Simulation summary

formula, space group, functional, formation energy per atom [eV per atom]
PbBi2Se2S2, "R-3m, No. 166", r2SCAN+rVV10, -0.51